First-principles data

## monoclinic HfO2 (space group P21/c), Na on Hf's site, net spin 0 μB at charge -1 and 1 μB at charge -2
HISS results
remark: one charge is never the lowest (negative U)
ΔQ in the one-dimensional configuration coordinate diagram (-1/-2): 6.99 amu^½ Å
maximum atomic displacement between charge states -1 and -2: 1.51 angstrom

## α-cristobalite SiO2(101) with 4.9 Q³ silanols/nm², Zr atom (in C7H11NZr; bonded to N and 5 C, and to 2 O of the surface) of the adsorbed product of the step O-Zr(C5H5)(NMe2)2* + H → O-Zr(C5H5)(NMe2)* + HNMe2 (earlier: ZrCp(NMe2)3 binds at O-H and loses NMe2 as HNMe2), coverage 0.61 per nm²
HSE06 ΔSCF on r2SCAN+rVV10 geometries results
remark: not checked against measurements; the product may have lower forms; about the mean of a spin-split line; less sure for a transition metal in a compound
core-level Zr 3d5/2 binding-energy shift (relative to Zr bonded to 3 N and 5 C in gaseous ZrCp(NMe2)3): 0.08 eV

## (10-10) surface of GaN with one OH group bound to each outermost gallium atom and one hydrogen atom to each outermost nitrogen atom
r2SCAN on r2SCAN+rVV10 geometries results
electronic relative permittivity at the centre of a thin slab, normal to its plane: 5.3

## SiH3Cl* dissociation to SiH3* and Cl* on Mo/Si-terminated t-MoSi2(110)
rev-vdW-DF2 results
remark: not checked against measurements
reaction energy for separately adsorbed reactants and products: -0.11 eV

## atomic F adsorbed on Ru(0001) precovered with 15.7 Si per nm², 1.02 nm² cell
RPBE//rev-vdW-DF2 results
remark: the same calculation in rev-vdW-DF2 missed its lab check on clean surfaces; the layer is metastable
adsorbate binding energy (negative = attractive): -4.43 eV
change in E_ads with respect to the pristine surface (positive = less strongly bound): -0.69 eV

## Hf(NEt2)4 adsorbed on Mo(110), with half a layer of O in threefold hollows (2×1), coverage 0.55 per nm², intact
rev-vdW-DF2 results
remark: at best metastable, as a reacted form is lower in r2SCAN+rVV10
shortest Hf(adsorbate)-O(surface) bond length: 2.38 angstrom

## non-crystalline InGaZnO4, O atom (bonded to 3 In and 1 Ga; 2.90 Å from the defect) at an O vacancy holding one H (charge -1; as H on metal; the missing O was bonded to 1 In, 2 Ga and 1 Zn; nearest metals Ga at 1.8 Å, Ga at 2.1 Å, In at 2.3 Å, Zn at 2.4 Å and In at 3.7 Å)
LAK on r2SCAN geometries results
remark: such values missed their lab check; a learned potential made the glass; metals trap two of the electrons, and in HSE06 such forms are almost never as stable as charge +1
¹⁷O QCC (C_Q): -3.61 MHz

## e + ScH2(OH) → H + ScH(OH)+ + 2e (dissociative ionization, gas phase)
ωB97M-V//ωB97X-D3(BJ) results
remark: not checked against measurements
thermochemical threshold at 0 K: 9.36 eV